Calculated properties

ωB97X-D3(BJ) predicts that Sn(CH3)4 + PH3 → Sn(CH3)3(PH2) + CH4 (gas-phase protonolysis) has a S(products) − S(reactants) at 298 K and 1 bar of 8.5 J/(mol K) and a ZPE correction to ΔH_rxn of 6.1 kJ/mol.
PBEsol on r2SCAN geometries gives an extra Hf atom in amorphous Ta39Al14N47 (relaxed from the largest voids, mean over sites) (remark: the same calculation in r2SCAN missed its lab check; a learned potential made the glass; single hops understate the barrier to diffusion) a minimum single-hop barrier of 2.17 eV and a saddle-point energy of the lowest-barrier hop relative to bulk Hf of 1.82 eV.
rev-vdW-DF2//r2SCAN+rVV10 gives the removal of one surface atom as GeBr2(g) on Ge(100)(2×1)-H (one H atop each dimer atom) with 1.6 Br per nm² substituted for H (1.28 nm² cell) (remark: not checked against measurements; an upper bound) a minimum removal energy over the sites sampled, any ligands coming from the surface of 4.02 eV.
r2SCAN gives P on Si's site next to a vacancy of Si in alpha-quartz SiO2 (space group P3221) (net spin 0 μB at charge -1 and 1 μB at charge -2) (remark: a lower electronic state was found; one charge is never the lowest (negative U); such energies were too low in their lab check) an E_opt (vertical), electron photoionization to the conduction band from charge -2 of 5.27 eV and a vertical luminescence energy for valence-band hole capture, initial defect charge -2 of 1.33 eV.
HSE06 predicts that C_i near the SiO2/4H-SiC(1-100) interface (0.6 Å into the amorphous SiO2 from interface 2, bonded to 1 C + 1 O at charge +2, bonded to 1 C + 2 Si at charge -2) (remark: one site in one model; this method missed its lab check) has a +2/+1 CTL referenced to the 4H-SiC VBM of 0.39 eV, a +2/+1 transition level below the CBM of 4H-SiC of 2.75 eV, a (+2/+1) charge transition level above the a-SiO2 VBM of 2.87 eV, an E_c − E(+2/+1), amorphous SiO2 of 4.60 eV, a +1/0 CTL referenced to the 4H-SiC VBM of 1.57 eV and a +1/0 transition level below the CBM of 4H-SiC of 1.56 eV.
optB88-vdW//rev-vdW-DF2 predicts that the reaction Ti(N(CH3)2)2Cl2* → Ti(CH3NCH2)(N(CH3)2)Cl2* + H* on Al-terminated Al3Ti(110) precovered with 7.1 CH3 per nm² (1.4 nm² cell) (remark: the same calculation in rev-vdW-DF2 missed its lab check on clean surfaces' barriers; the layer has a lower arrangement that the search missed; the program warned about an electronic state; the search may have missed a lower arrangement of the layer; the layer is metastable) has an E_TS − E(gas-phase reactant) of 1.22 eV.
PBEsol predicts that H at the Σ11 (332)[1-10] symmetric tilt grain boundary in fcc Cu (0.83 solute atoms per nm²) (remark: the same calculation in r2SCAN missed its lab check) has a min. E_seg, E(most stable segregation site) − E(most stable site in bulk Cu) of -0.11 eV.
r2SCAN predicts that H interstitial in amorphous In-Si-O (In:Si = 5:1) (155-atom sample no. 1, Fermi level at the conduction band minimum, against ½H2) (remark: a learned potential made the glass; not checked against measurements) has a site-minimum formation energy, charge +1 of -1.33 eV and a formation energy at the most stable site in charge state -1 (hydride only at charge -1) of 0.76 eV.
r2SCAN gives vacancy-mediated migration of Sc in cubic ZrC (space group Fm-3m, #225) (on Zr's site, paired with a vacancy of Zr) (remark: this method missed its lab check; a lower path may be missing) an E_a for diffusion at constant c_v of 4.69 eV.
DD-PBE0 on HSE06 geometries predicts that a pair made of an Al substitutional on Hf and a Si substitutional on Hf in polar orthorhombic HfO2 (space group Pca21, #29) (charge 0, spin 1/2, about C1 symmetry, nucleus: O with 1 Si at 1.66 Å and 2 Hf at 2.19 to 2.34 Å, 2.57 Å from the atom with the most spin) (remark: a lower, rearranged state exists; the electron may be partly the host's own) has an isotropic hyperfine parameter a for ¹⁷O of -15.1 MHz, a uniaxial hyperfine constant b of the oxygen-17 nucleus (A∥ = a + 2b) of -11.0 MHz, a ¹⁷O quadrupolar coupling constant C_Q of -4.42 MHz and a Voronoi spin population of the atom of 0.061 electrons.
all-electron r2SCAN ΔSCF on r2SCAN+rVV10 geometries gives a Si atom (bonded to 4 N) of gaseous tetrakis(isocyanato)silane (Si(NCO)4) (isolated molecule) a Si 2p3/2 binding energy shift relative to Si bonded to 4 H in gas-phase SiH4 of 2.40 eV.
PBEsol gives polar orthorhombic (Pca21) Hf0.75Zr0.25O2 with Ca on 6.25% of the cation sites and compensating vacancies on 3.12% of the O sites (stress-free, one quasi-random Hf23Zr7Ca2O62 cell, single domain, axis 1 the long one and 3 along the polarization as counted from fluorite) (remark: not checked against measurements) a stiffness matrix element C44 of 81 GPa, a stiffness matrix element C55 of 75 GPa and a stiffness matrix element C66 of 106 GPa.
DD-PBE0 on HSE06 geometries predicts that a Tc substitutional on Zr in monoclinic ZrO2 (charge -1, spin 1, about C1 symmetry, nucleus: Zr with 7 O at 2.06 to 2.28 Å, 3.34 Å from the atom with the most spin) (remark: hardly checked against measurements for such a metal; the isotropic part lacks core polarization) has an anisotropic component (A∥ − A_iso)/2 of the ⁹¹Zr hyperfine tensor of -0.47 MHz.
binary-encounter-Bethe (BEB) theory on G0W0 levels//ωB97X-D3(BJ) gives gaseous HfH3 (name: hafnium trihydride) (remark: not checked against measurements) a total electron impact ionisation cross-section at 8 eV of 0.0523 Å², a total electron impact ionisation cross-section at 10 eV of 0.337 Å², a total electron impact ionisation cross-section at 12 eV of 1.02 Å², a total electron impact ionisation cross-section at 15 eV of 2.54 Å², a total electron impact ionisation cross-section at 20 eV of 4.42 Å² and a total electron impact ionisation cross-section at 30 eV of 6.27 Å².
PBEsol (partly with r2SCAN force constants) + T-matrix and Boltzmann transport gives Cr on Zn's site in wurtzite ZnO (space group P63mc) (charge +1, 3 unpaired electrons, no free-carrier scattering, 1e20 defects/cm³, 300 K, relaxation-time approximation) (remark: the same calculation in r2SCAN missed its lab check on dopants that give free carriers; the defect's scattering is probably a little low; leaves out scattering by the defect's spin or reorientation; the force constants are rough; sensitive to a small gap between the defect's levels) a frequency at which the cumulative κ_L reaches 50% of its total of 1.9 THz and a phonon mean-free-path threshold below which 50% of heat conduction occurs of 76 nm.
r2SCAN predicts that an In atom (bonded to 5 O; 3.95 Å from the defect) at interstitial H (charge +1; as a hydroxyl; nearest metals Zn at 2.4 Å, In at 2.5 Å, Zn at 2.5 Å, Ga at 2.6 Å and Zn at 2.7 Å) in In-Ga-Zn oxide (amorphous, 3:2:1 metal atomic ratio) (remark: such values missed their lab check, which had only other elements; a learned potential made the glass) has a C_Q (e²qQ/h) of ¹¹⁵In of 290 MHz and a η_Q of 0.17.
r2SCAN+rVV10 on rescaled r2SCAN geometries gives bromine trapped by the aluminum vacancy in cubic PtAl2 (space group Fm-3m, #225) (Br next to 4 Pt and 6 Al) (remark: not checked against measurements; the lowest interstitial has a host atom off its site, which may take a high barrier to reach; in the undisturbed crystal it would dissolve less, bind to vacancies much more strongly and perhaps move faster) a binding energy E_b between the vacancy and the Br interstitial (zero-point vibrations omitted, positive if binding is favourable) of 1.00 eV and a trapping energy of interstitial bromine at the vacancy (positive if trapping is favourable, including r2SCAN zero-point energy) of 0.99 eV.
ωB97M-V/SMD//B3LYP-D4 with no outer waters and a literature proton hydration energy gives the aqueous equilibrium [Bi(C2H3O2)(H2O)6]²⁺ ⇌ [Bi(C2H3O2)(OH)(H2O)4]⁺ + H2O + H⁺ (ligand, in any protonation state: acetate) (remark: this method missed its lab check; the method's mean absolute error on like measurements is 4.1 log units) a pK_a at 25 °C of -1.1 and a standard-state reaction Gibbs free energy (25 °C) of -6.5 kJ/mol.
transition-state theory on r2SCAN+rVV10 gives the etch step *GaF + *NH + HF(g) → *GaF-F + *NH-H (HF splitting its H-F bond over GaF and NH) on (10-10) face of GaN with one F adsorbed on each topmost Ga site and one H on each topmost N site (0.99 nm² cell) (remark: not checked against measurements) a log base 10 of the number of barrier crossings per second per open site from the gas at 25 °C and 1 Torr of -15.0, a log base 10 of the number of barrier crossings per second per open site from the gas at 250 °C and 1 Torr of -7.6, a log base 10 of the number of barrier crossings per second per open site from the gas at 600 °C and 1 Torr of -3.6, a common logarithm of the rate coefficient in s⁻¹ for crossing the barrier from the adsorbed state at 25 °C of -14.8, a common logarithm of the rate coefficient in s⁻¹ for crossing the barrier from the adsorbed state at 250 °C of -3.2 and a common logarithm of the rate coefficient in s⁻¹ for crossing the barrier from the adsorbed state at 600 °C of 2.9.
rev-vdW-DF2 predicts that an ordered monolayer of the alkyne C6H10 (R-C≡CH → RCC* + ½ H2, R = butyl) on bare Al(111) (remark: not checked against measurements; a thicker slab binds a little more weakly; a small difference, which magnifies errors) has a differential reaction energy per molecule from 3.63 to 4.15 molecules/nm² (negative = favorable) of -0.7 eV and a differential reaction energy per molecule from 4.15 to 4.84 molecules/nm² (negative = favorable) of -0.5 eV.
PBEsol (partly with r2SCAN force constants) + T-matrix and Boltzmann transport gives a K substitutional on C in 4H-SiC (space group P63mc, #186) (4H polytype, hexagonal (h) C site, charge +1, 2 unpaired electrons, no free-carrier scattering, 1e20 defects/cm³, averaged over directions) (remark: the same calculation in r2SCAN missed its lab check on dopants that give free carriers; the defect's scattering is probably a little low; leaves out scattering by the defect's spin or reorientation; from a small supercell, whose images affect the defect strongly; sensitive to a small gap between the defect's levels) a 300 K lattice thermal conductivity with phonon MFPs boundary-limited to 20 nm of 22.8 W m-1 K-1, a 300 K lattice thermal conductivity with phonon MFPs boundary-limited to 100 nm of 46.3 W m-1 K-1 and a 300 K lattice thermal conductivity with phonon MFPs boundary-limited to 1000 nm of 75.8 W m-1 K-1.
r2SCAN gives Al substituting for In at the In core of a 30° Shockley partial in cubic InP (space group F-43m, #216) (Burgers vector 1/6⟨112⟩, line along ⟨110⟩, glide plane (111), core structure: glide set, with its core atoms paired along the line, one defect per 16.7 Å of line) a shortest interatomic distance to Al at the core in charge state 0 of 2.35 Å, a Loewdin partial charge of the aluminum atom at the dislocation core, for overall defect charge 0 of 0.42 e, a distance r from the core center, most stable site, charge state 0 of 4.2 Å and a Voronoi excess volume, before segregation, of its most favourable core site at charge 0 of -1.8 %.
r2SCAN+rVV10 predicts that the reaction N-H* + SiH2(NEt2)2 → N-SiH2(NEt2)* + HNEt2 (first ligand exchange) on NH2- and H-passivated Si(100)-2×1 with one of each per dimer, lined up on opposite sides of the dimer row (1.18 nm² cell) (remark: this method missed its lab check on barriers; a higher saddle may lie on the way; crowded by its periodic images; the by-product is still bonded) has a reverse barrier height measured from the adsorbed product state of 0.44 eV.
r2SCAN+rVV10 predicts that antipolar orthorhombic (Pbca) Hf0.5Zr0.5O2 co-doped with 6.25 cat.% Sr and 12.5 cat.% Ta (stress-free, one quasi-random Hf13Zr13Ta4Sr2O64 cell) (remark: not checked against measurements) has an E − E_Pca2_1 of -16.4 meV per formula unit.